## SnS2 (R-3m), 2D sheet, 3 layers thick
r2SCAN+D3(BJ) results
cleavage energy E_cl: 0.3 J m-2

## ordered InSe0.5S0.5 (Pmn21), 2D sheet, 3 layers thick
HSE06+D3 results
cleavage energy E_cl: 0.2 J m-2

## PtSn2S6 (C2/m), 2D sheet, 2 layers thick
SevenNet-l3i5+D3(BJ) (machine-learned potential) results
cleavage energy E_cl: 0.4 J m-2

## LaTe2S (Cmcm), sheet, 1 layer
rVV10 results
remark: doubtful
cleavage energy E_cl: 0.5 J m-2

## Nb2Se (P4/nmm), sheet, 1 layer
rev-vdW-DF2 results
cleavage energy E_cl: 0.5 J m-2

## Pb5SnSe6 (Amm2), sheet, 2 layers
rev-vdW-DF2 results
cleavage energy E_cl: 0.5 J m-2

## ordered CuS0.5Te0.5 (P4mm), 2D sheet, 2 layers thick
r2SCAN+D3(BJ) results
cleavage energy E_cl: 0.7 J m-2

## Sb6S2Se2Te5 (C2/m), sheet, 2 layers
r2SCAN+D3(BJ) results
cleavage energy E_cl: 0.3 J m-2

## GeI2 (P-3m1), 2D sheet, 4 layers thick
r2SCAN+rVV10 results
cleavage energy E_cl: 0.2 J m-2

## BSe (R3m), sheet, 4 layers
HSE06+D3 results
cleavage energy E_cl: 0.2 J m-2

## InSbO3 (R-3), sheet, 2 layers
rev-vdW-DF2 results
cleavage energy E_cl: 0.2 J m-2

## Ga3In3S2Te4 (Cm), 2D sheet, 2 layers thick
HSE06+D3 results
cleavage energy E_cl: 0.2 J m-2

## PtTe2 (P63mc), 2D sheet, 2 layers thick
r2SCAN+D3(BJ) results
cleavage energy E_cl: 0.5 J m-2

## ordered HfS1.6Se0.4 (C2/m), 2D sheet, 2 layers thick
PET-MAD-S 1.6+D3(BJ) (machine-learned potential) results
cleavage energy E_cl: 0.3 J m-2

## Pt2IrS6 (C2/m), 2D sheet, thickness 1 layer
r2SCAN+D3(BJ) results
cleavage energy E_cl: 0.5 J m-2

## MgTe (R-3m), 2D sheet, thickness 1 layer
DFT-LDA results
cleavage energy E_cl: 0.1 J m-2

## TaZr3Se8 (R-3m), 2D sheet, 2 layers thick
r2SCAN+D3(BJ) results
cleavage energy E_cl: 0.4 J m-2

## ordered ZrSe1.5Te0.5 (Cc), 2D sheet, thickness 1 layer
rVV10 results
cleavage energy E_cl: 0.3 J m-2

## As2Se3 (P-3m1), 2D sheet, 3 layers thick
rVV10 results
cleavage energy E_cl: 0.4 J m-2

## InBiSb2Te6 (Pm), 2D sheet, 2 layers thick
r2SCAN+D3(BJ) results
cleavage energy E_cl: 0.3 J m-2

## Ga2TeS (P63mc), sheet, 4 layers
PET-OMat-S+D3(BJ) (machine-learned potential) results
cleavage energy E_cl: 0.3 J m-2

## SiSbTe3 (R-3), sheet, 1 layer
r2SCAN+rVV10 results
cleavage energy E_cl: 0.3 J m-2

## Mg2Ga2S5 (P-3m1), sheet, 2 layers
rVV10 results
cleavage energy E_cl: 0.3 J m-2

## SiP (R3m), 2D sheet, 4 layers thick
HSE06+D3 results
cleavage energy E_cl: 0.2 J m-2